First-principles data

When a (4-3-11)-oriented intermetallic Lu3Pt4 surface (R-3, #148) is calculated with DFT (r2SCAN), the work function is 3.80 eV.
We ran r²SCAN+rVV10 on a (11-1)-oriented MgSbF5 surface (C2/c, #15) and found that its surface energy is 0.50 J/m2.
When chalcopyrite ZnSiP2 is calculated with the study of doping limits (r²SCAN, against HSE06's band edges), the n-type doping limit below the conduction-band bottom is -0.05 eV, the p-type doping limit above the valence-band top is -0.06 eV and the lower doping limit is -0.06 eV.
When Nb3SnC (niobium tin carbide) (Cmcm, #63) is calculated with DFT (r2SCAN), the volume is 16.3 Å³/atom.